When amorphous Hf57La32Al11 oxide is calculated with DFT-r2SCAN (remark: a learned potential made the glass), the static dielectric constant is 20.4.

We ran DFT-r2SCAN on Sn0.38Zn0.29Al0.25Ga0.08O1.54 glass (remark: a learned potential made the glass) and found that its static dielectric constant is 13.2.

We ran DFT-r2SCAN on Se0.45Ge0.35As0.2 glass (remark: a learned potential made the glass) and found that its static dielectric constant is 15.7.

We ran DFT-r2SCAN on silicon aluminum oxynitride glass (Al/(Si+Al) = 0.49, N/(N+O) = 0.31) (remark: a learned potential made the glass) and found that its static dielectric constant is 7.55.

We ran DFT-r2SCAN on Si0.82Y0.12Al0.06O1.91 glass (remark: a learned potential made the glass) and found that its static dielectric constant is 5.10.

When In0.5Zn0.32Sn0.11Ge0.07O1.43 glass is calculated with DFT-r2SCAN (remark: a learned potential made the glass), the static dielectric constant is 13.7.

We ran DFT-r2SCAN on In0.54Ga0.37Hf0.09O1.54 glass (remark: a learned potential made the glass) and found that its static dielectric constant is 15.7.

We ran DFT-r2SCAN on Si0.52Al0.28P0.2O1.96 glass (remark: a learned potential made the glass) and found that its static dielectric constant is 4.25.

When amorphous Si56La32B12 oxynitride with 41% N is calculated with DFT-r2SCAN (remark: a learned potential made the glass), the static dielectric constant is 13.2.

When Se0.42Ge0.29S0.21Sn0.08 glass is calculated with DFT-r2SCAN (remark: a learned potential made the glass), the static dielectric constant is 10.5.

We ran DFT-r2SCAN on Ta0.59La0.33Ge0.08O2.13 glass (remark: a learned potential made the glass) and found that its static dielectric constant is 18.2.

We ran DFT-r2SCAN on hafnium aluminum oxynitride glass (Al/(Hf+Al) = 0.1, N/(N+O) = 0.07) (remark: a learned potential made the glass) and found that its static dielectric constant is 19.2.

When amorphous Zr71Ta23Hf6 oxide is calculated with DFT-r2SCAN (remark: a learned potential made the glass), the static dielectric constant is 21.8.

When amorphous Ti36Al34Hf30 oxide is calculated with DFT-r2SCAN (remark: a learned potential made the glass), the static dielectric constant is 17.1.

When Zr0.76Mg0.24O1.76 glass is calculated with DFT-r2SCAN (remark: a learned potential made the glass), the static dielectric constant is 22.0.

We ran DFT-r2SCAN on aluminum lanthanum hafnium oxynitride glass (La/(Al+La+Hf) = 0.3, Hf/(Al+La+Hf) = 0.14, N/(N+O) = 0.13) (remark: a learned potential made the glass) and found that its static dielectric constant is 14.9.